crystal	space group	case	method	remark	(+1/0) transition level above the bulk valence band maximum for the defect at the dislocation core [eV]	(+1/0) transition level above the bulk valence band maximum for the defect in bulk material [eV]
SiC	P63mc	Ta on Si's site at the Si core of the basal 90° Shockley partial, 4H polytype, Burgers vector 1/3⟨1-100⟩, line along ⟨11-20⟩, glide plane (0001), core structure: glide set, with the double-period reconstruction, one defect per 12.3 Å of line	r2SCAN	not checked against measurements	1.61	2.18